Simulation summary

Au2SrP4 [Fddd, #70], electrons in the conduction band by r2SCAN + spin-orbit coupling (remark: The undoped crystal's own electrons and holes change the coefficient by 10 μV/K or more up to 10¹⁸ per cm³ at 300 K, up to 10²⁰ at 600 K and up to 10²⁰ at 900 K, and the second set's often at heavier doping and lower temperature too. Those values, of which some even have their sign reversed, hang on the gap, and on giving electrons and holes the same relaxation time. r2SCAN usually makes a gap too narrow. HSE06 gives these bands a gap of 0.45 eV) -> thermopower S with 1e+18 carriers/cm³ at 900 K 60 μV/K, thermopower S with 1e+19 carriers/cm³ at 900 K 34 μV/K, thermopower S with 1e+20 carriers/cm³ at 900 K -158 μV/K, thermopower S with 1e+21 carriers/cm³ at 900 K -112 μV/K
VNaO2F2 [P2_1, #4], electrons in the conduction band by r2SCAN + spin-orbit coupling -> thermopower S with 1e+18 carriers/cm³ at 900 K -837 μV/K, thermopower S with 1e+19 carriers/cm³ at 900 K -638 μV/K, thermopower S with 1e+20 carriers/cm³ at 900 K -440 μV/K, thermopower S with 1e+21 carriers/cm³ at 900 K -238 μV/K